Calculated properties

crystal	space group	case	theory	average sodium binding energy E_b [eV atom⁻¹]	V_avg for 100% Na extraction [V]	volume expansion on Na insertion, relative to the empty host [%]	energy above competing phases after complete Na removal [meV atom⁻¹]	theoretical specific energy as a cathode material for sodium batteries [Wh/kg]
NaNiTiF₇	Imma	element: Na	r2SCAN	5.93	5.93	17.4	56	605